| crystal | space group | system | theory | remark | result |
|---|---|---|---|---|---|
| Ni6BSn2 | Fm-3m | neutral B-on-Ni antisite, 36-atom cell, from the pure elements | DFT (PBEsol) | - | defect formation energy 1.19 eV |
| Ti5Co7 | P-3m1 | (10-10) surface, 4.1 Å film | DFT (PBEsol) | - | net moment 0.22 μB per atom |
| La2Ir3RhSi4 | C222 | As substituting for Si (next to 4 Ir and 1 Si), 1 in 12 | PET-MAD-S 1.6 (machine-learned potential) | - | substitution energy 0.65 eV |
| zirconium titanium nitride Zr$_{2}$TiN | Immm | (100) surface, 4.9 Å thin film | DFT (PBEsol) | - | surface energy 2.33 J/m² |
| Ga5AlN5As | Cm | neutral N vacancy (site 2 of 5), 36-atom cell | DFT (PBEsol) | - | density of states within about 0.4 eV of the Fermi level 0.103 states/eV per atom |
| CuAg$_{3}$Ge$_{2}$S$_{6}$ | P1 | - | HSE06 hybrid DFT | - | volume 21.4 Å³ per atom |
| Pb5SnS6 | C2/m | neutral S-on-Pb antisite (site 1 of 3), 36-atom cell, from the pure elements | DFT (PBEsol) | - | defect formation energy 1.95 eV |
| HfPt7 | C2/m | neutral N interstitial, 32-atom cell | r2SCAN-L | - | density of states within about 0.4 eV of the Fermi level 0.857 states/eV per atom |
| Mg$_{2}$V$_{2}$O$_{7}$ (magnesium pyrovanadate) | C2/m | - | r2SCAN+D3(BJ) | - | calculated smallest direct gap 3.061 eV |
| ordered PtS$_{1.5}$Se$_{0.5}$ | - | neutral S on the Se site (S$_{Se}$) in a sheet, 36 atoms per supercell, pure elements as reference | DFT-LDA | doubtful: it includes the strain energy of another functional's geometry | defect formation energy -0.22 eV |
| InGaSeTe | - | ultrathin sheet | r2SCAN-L | doubtful | electron affinity 4.69 eV |
| zirconium molybdenum oxide ZrMoO$_{4}$ | I4$_{1}$/amd | Hf-on-Zr substitution (Hf$_{Zr}$), 1 out of 4 | r2SCAN meta-GGA | - | net spin moment of the cell 8 μB; largest spin moment on one atom 1.445 μB |